| compound | symmetry | system | theory | remark | result | observed |
|---|---|---|---|---|---|---|
| Au₂Cu₄Sn₃Bi₃ | P3m1, trigonal | point defect V(Cu)[0] (site 1 of 4), 36-atom simulation cell, with respect to the elemental phases | HSE06 | doubtful: it includes the strain energy of another functional's geometry | formation enthalpy 0.3 eV | - |
| Ca₆YSe₈ | I4/mmm, tetragonal | point defect Ta(Ca), 1 in every 12 substituted | PBEsol | - | energy of substitution 2.0 eV | - |
| AlB₂P₃ | P3m1, trigonal | point defect Ge(P) (site 4 of 6), 1 in every 18 substituted | vdW-DF-C09 | doubtful: it includes the strain energy of another functional's geometry | energy of substitution 1.7 eV | - |
| Zr3NbC2N2 | P-6m2 | - | r2SCAN | - | formation enthalpy -1.3 eV atom⁻¹ | - |
| Ti₂Co₃Al | P4/mmm, tetragonal | point defect Al(Ti)[0], periodic cell with 24 atoms | r2SCAN | - | average DOS within approximately ±0.4 eV of the Fermi level 0.383 states/eV per atom; spin polarization near EF 69.21 %; net magnetic moment of the simulation cell (spin only) 7.578 μ_B; largest atomic spin magnetic moment 1.239 μ_B | - |
| SrLaAs₂O₈ | I4̄, tetragonal | point defect Sn(As) (site 1 of 2), 1 in every 4 substituted | SCAN | doubtful: it includes the strain energy of another functional's geometry | energy of substitution 2.5 eV | - |
| GeS₂ (germanium disulfide) | I4̄2d, tetragonal | point defect Na(Ge), 1 in every 10 substituted | r²SCAN0 | - | theoretical width of the largest electronic gap close to EF 2.698 eV; theoretical gap between the highest occupied and lowest unoccupied levels 2.698 eV; net magnetic moment of the simulation cell (spin only) 1 μ_B; largest atomic spin magnetic moment 0.356 μ_B | undoped GeS2 (phase not stated): band gap = 3.4 eV |
| GaF₃ (gallium fluoride) | R3̄m, rhombohedral | - | r2SCAN | doubtful | harmonic average of the effective mass of holes over crystal directions 2.473 mₑ | - |
| Zr₂Ag₃ | I4/mmm, tetragonal | - | PBEsol | - | mean atomic volume 19 Å^3/atom | - |
| ordered Mg₀.₂Cd₀.₈S | I4̄m2, tetragonal | point defect V(S)[0] (site 2 of 3), periodic cell with 30 atoms | HSE06 | - | theoretical width of the largest electronic gap close to EF 2.372 eV; theoretical gap between the highest occupied and lowest unoccupied levels 2.372 eV | - |
| AgBS₂ | - | (100)-cut slab, ≈13-Å-thick layer with the outermost S substituted by O, indices in the ordered crystal's lattice basis | SCAN+rVV10 | - | electron affinity (EA) 4.2 eV | - |
| IrCo₄Ni | C2, monoclinic | - | PBEsol | - | mean atomic volume 11 Å^3/atom | - |
| SrLa7 | Immm | (100) surface, 9.2 Å film | HSE06 | - | average DOS within approximately ±0.2 eV of the Fermi level 1.227 states/eV per atom | - |
| SrLa₂HfO₆ | R3, rhombohedral | point defect P(O) (next to 1 Hf, 2 La and 1 Sr), 1 in every 18 substituted | HSE06 | - | average distance from the impurity site to the 4 nearest atoms 3.034 Å; ΔV_atom/V_atom 7.429 % | - |
| Ti₃TaNb₂Ru₆ | P3̄m1, trigonal | (101̄0) slab, 7.6 Å thick layer | r2SCAN | - | work function Φ 3.8 eV | - |
| TlCdSbCl₆ | P312, trigonal | (112̄0) slab, 13.7 Å thick layer | TASK | - | electron affinity (EA) 2.7 eV | - |